Calculated properties

A recoiling Sb atom in AlSb in F-43m (bonded to 4 Al, 144-atom cell at 0 K, kicked about 3° off [111], 68° from pointing at a bonded neighbour, on a line that passes 2.3 Å from the Al atom 4.6 Å ahead, one trajectory after a recoil of 13.1 eV) was studied in r²SCAN (remark: not checked against measurements), where its trajectory maximum of E_pot − E_pot(perfect crystal) equals 11.25 eV.
Within RPBE on r2SCAN geometries, a PKA on the Al sublattice of AlN (aluminum nitride) in P6_3mc, no. 186 (wurtzite, coordinated by 4 N, 192-atom supercell at 0 K, recoil direction about 3° from [0001] and 3° from the direction to a bonded neighbor, impact parameter 0.1 Å with the N atom 1.9 Å ahead, single trajectory at a recoil energy of 106 eV) (remark: not checked against measurements) is found to have a trajectory maximum of E_pot − E_pot(perfect crystal) of 72.14 eV.
Within PBEsol on r2SCAN geometries, a PKA on the N sublattice of BN (boron nitride) (h-BN structure, bonded to 3 B, 192-atom cell, 0 K, r2SCAN+rVV10 lattice parameters, PKA direction [1 -0.27 -0.73 -0.74] in four-index notation, 64° off-bond, 0.7 Å impact parameter on the B atom 4.0 Å ahead, individual trajectory, recoil energy 29.7 eV) (remark: not checked against measurements) is found to have a trajectory maximum of E_pot − E_pot(perfect crystal) of 21.00 eV.
Within r²SCAN, a PKA on the N sublattice of Si3N4 (silicon nitride) (β-Si3N4, PKA on a threefold axis and bonded to 3 Si, 182-atom supercell, 0 K, recoil direction ~3° from [10-10], 6° from the direction to a bonded neighbor, impact parameter 0.2 Å with the Si atom 1.7 Å ahead, single trajectory, recoil energy 46.9 eV) (remark: not checked against measurements) is found to have a trajectory maximum of E_pot − E_pot(perfect crystal) of 37.10 eV.
Within PBEsol on r2SCAN geometries, a recoiling Al atom in AlF3 (α-AlF3 structure, bonded to 6 F, 176-atom cell at 0 K, kicked along [1 -0.81 -0.19 0.09], 38° from pointing at a bonded neighbour, on a line that passes 1.0 Å from the F atom 3.4 Å ahead, one trajectory after a recoil of 42.8 eV) (remark: not checked against measurements) is found to have a trajectory maximum of E_pot − E_pot(perfect crystal) of 27.83 eV.
A PKA on the As sublattice of AlAs (aluminum arsenide) in F-43m, no. 216 (17.2 eV PKA bonded to 4 Al, 144-atom supercell, 0 K, recoil along [0.75 0.4 1], 54° from the direction to a bonded neighbor, impact parameter 1.4 Å relative to the As atom 3.8 Å ahead, single trajectory) was studied in HSE06 on r2SCAN geometries (remark: not checked against measurements), where its trajectory maximum of E_pot − E_pot(perfect crystal) equals 14.24 eV.
A recoiling Si atom in Si2N2O (sinoite structure, axes c < b < a, bonded to 3 N and 1 O, 200-atom cell at 0 K, kicked about 3° off [-100], 15° from pointing at a bonded neighbour, on a line that passes 0.2 Å from the Si atom 3.1 Å ahead, one trajectory after a recoil of 27.1 eV) was studied in PBEsol on r2SCAN geometries (remark: not checked against measurements), where its trajectory maximum of E_pot − E_pot(perfect crystal) equals 19.85 eV.
A PKA on the Ga sublattice of GaSb (gallium antimonide) in F-43m, no. 216 (PKA bonded to 4 Sb, 144-atom supercell, T = 0 K, recoil about 3° off [-1-1-1] and 68° from the direction to a bonded neighbor, impact parameter 2.3 Å with the Sb atom 4.5 Å ahead, single trajectory at a PKA energy of 6.31 eV) was studied in PBEsol on r2SCAN geometries (remark: not checked against measurements), where its trajectory maximum of E_pot − E_pot(perfect crystal) equals 4.43 eV.
Within HSE06 on r2SCAN geometries, a recoiling S atom in WS2 (2H polytype, bonded to 3 W, 150-atom cell at 0 K, at r2SCAN+rVV10's lattice, kicked along [0.8 -1 0.2 -0.14], 60° from pointing at a bonded neighbour, on a line that passes 1.4 Å from the S atom 2.8 Å ahead, one trajectory after a recoil of 14.3 eV) (remark: not checked against measurements) is found to have a trajectory maximum of E_pot − E_pot(perfect crystal) of 11.82 eV.
Within r²SCAN, a PKA on the Si sublattice of ordered Si0.5Ge0.5 in F-43m, no. 216 (144-atom simulation box at 0 K, one trajectory at recoil energy 29.7 eV, 4 bonded Ge neighbours, knock-on along [-1 0.15 0.55] at 46° to the direction towards one of them, Ge atom 4.5 Å forward along the recoil axis and 1.1 Å off it) (remark: not checked against measurements) is found to have a trajectory maximum of E_pot − E_pot(perfect crystal) of 23.75 eV.
Within r2SCAN molecular dynamics, a PKA on the C sublattice of SiC (silicon carbide) in P6_3mc, no. 186 (one simulation of a 22.6 eV primary knock-on atom with 4 bonds to Si on one of the crystallographically distinct 4H sites, supercell of 192 atoms at 0 K, launched away from one bonding partner roughly 3° off their axis, 68° from the direction to a bonded atom and 112° from the c axis, along a line missing the silicon atom 3.2 Å ahead by 1.6 Å) is found to have a potential energy relative to the perfect crystal at 2.36 fs of 1.64 eV, a potential energy relative to the perfect crystal at 3.55 fs of 3.02 eV, a potential energy relative to the perfect crystal at 4.77 fs of 4.52 eV, a potential energy relative to the perfect crystal at 7.33 fs of 8.03 eV, a potential energy relative to the perfect crystal at 10.92 fs of 13.13 eV and a potential energy relative to the perfect crystal at 16.38 fs of 15.89 eV.
Within r2SCAN molecular dynamics, a PKA on the In sublattice of InP (indium phosphide) in F-43m, no. 216 (15.7 eV PKA bonded to 4 P, 144-atom supercell, 0 K, recoil along [0.27 -0.77 1], 48° from the direction to a bonded neighbor, impact parameter 1.0 Å relative to the In atom 4.0 Å ahead, single trajectory) is found to have a potential energy relative to the perfect crystal at 7.4 fs of 0.52 eV, a potential energy relative to the perfect crystal at 11.87 fs of 1.17 eV, a potential energy relative to the perfect crystal at 16.47 fs of 1.86 eV, a potential energy relative to the perfect crystal at 23.66 fs of 2.59 eV, a potential energy relative to the perfect crystal at 33.8 fs of 3.58 eV and a potential energy relative to the perfect crystal at 50.74 fs of 6.69 eV.
A PKA on the O sublattice of InGaZnO4 (IGZO) (layered, Ga/Zn-ordered structure, axes b < a < c, bonded to 1 Ga and 3 In, 182-atom cell at 0 K, kicked along [-1 0.76 0.51], 20° from pointing at a bonded neighbour, on a line that passes 0.8 Å from the In atom 2.1 Å ahead, one trajectory after a recoil of 29.7 eV) was studied in PBEsol on r2SCAN geometries (remark: not checked against measurements; may be off, as a trajectory didn't conserve energy well; may depend on the k-points and the cell's size), where its trajectory maximum of E_pot − E_pot(perfect crystal) equals 17.73 eV.
A PKA on the O sublattice of HfO2 (hafnia) (m-phase (baddeleyite, a < b < c, β = 99°), PKA coordinated by 4 Hf, 192 atoms, T = 0 K, recoil along [-0.2 -0.29 -1] at 33° to a bonded-neighbour direction, passing 0.9 Å from the O atom 2.5 Å downrange, one trajectory, E_PKA = 42.8 eV) was studied in RPBE on r2SCAN geometries (remark: not checked against measurements), where its trajectory maximum of E_pot − E_pot(perfect crystal) equals 29.10 eV.
Within PBEsol on r2SCAN geometries, a PKA on the O sublattice of SiO2 (silica) (180-atom α-quartz-type supercell at 0 K, 51.4 eV transferred to a primary knock-on atom with 2 bonded Si neighbors, impulse approx. 3° from a PKA→Si bond vector and 3° from the direction toward a bonded neighbor, polar angle 71° from c, Si atom at forward distance 1.6 Å and perpendicular distance 0.1 Å, individual trajectory) (remark: not checked against measurements; the pseudopotentials are a few % off in the closest collision) is found to have a trajectory maximum of E_pot − E_pot(perfect crystal) of 35.16 eV.
Within RPBE on r2SCAN geometries, a PKA on the Se sublattice of WSe2 (tungsten diselenide) (2H, bonded to 3 W, 150-atom periodic cell, 0 K, lattice optimised with r2SCAN+rVV10, four-index PKA direction [-0.18 -0.82 1 0.12], 50° from the closest bond, path 0.8 Å from the W atom lying 4.1 Å ahead, ER = 51.4 eV (single run)) (remark: not checked against measurements) is found to have a trajectory maximum of E_pot − E_pot(perfect crystal) of 38.10 eV.